Computed values

1. SrIrSbO6 [P-31c]: DFT-r2SCAN (remark: has imaginary modes; without LO-TO splitting) ω_max(Γ) 688 1/cm
2. Ca2GeS3 [Immm]: r2SCAN with spin–orbit coupling Seebeck coefficient α at 900 K without doping -406 μV/K
3. BaZr(PO4)2 [P-3m1], holes: r2SCAN with spin–orbit coupling (remark: The holes are so heavy that they may hop rather than move in bands, which the calculation assumes) thermoelectric power (TEP) at 900 K with doping of 1e+18 per cubic centimetre 899 μV/K, thermoelectric power (TEP) at 900 K with doping of 1e+19 per cubic centimetre 701 μV/K, thermoelectric power (TEP) at 900 K with doping of 1e+20 per cubic centimetre 502 μV/K, thermoelectric power (TEP) at 900 K with doping of 1e+21 per cubic centimetre 304 μV/K
4. Fe2O(PO4) [C2/c]: r2SCAN+U r.m.s. amplitude of vibration of oxygen parallel to the a axis at 298 K 0.085 Å, rms displacement u_rms of O along [010] at T = 298 K 0.085 Å, r.m.s. amplitude of thermal vibration of O along the c-axis at T = 298 K 0.096 Å
5. DyAgTe2 [P-42_1m], hole-type charge carriers: DFT-HSE06 maximum PF/τ at 300 K with a Seebeck coefficient of at least 100 μV/K in magnitude 2.6 ×10¹⁰ W/(m K² s), maximum PF/τ at 600 K with a Seebeck coefficient of at least 100 μV/K in magnitude 26 ×10¹⁰ W/(m K² s)
6. Ag2CdSnSeS3 [Cm]: r2SCAN+rVV10 and r2SCAN maximum squared thickness-shear coupling factor 6.4 %, maximum clamped-film piezoelectric constant e_31,f 0.41 C m⁻², highest figure of merit for piezoelectric energy harvesting 1.8 GPa
7. Cd3SeS2 [Fdd2]: r2SCAN+rVV10 largest phonon frequency in the Brillouin zone 297 1/cm, maximum ω_LO(Γ) 297 1/cm, average phonon frequency ⟨ω⟩ 158 1/cm, Debye temperature from the mean lattice vibrational frequency 303 K, widest phononic band gap 52 1/cm, ZPVE 29.4 meV atom⁻¹
8. Nb3Au2 [I4/mmm]: DFT-r2SCAN axial thermal expansivity (1/a)(da/dT) at 300 K 6.7 10⁻⁶/K, α_b (300 K) 6.7 10⁻⁶/K, α_c(300 K) 12.6 10⁻⁶/K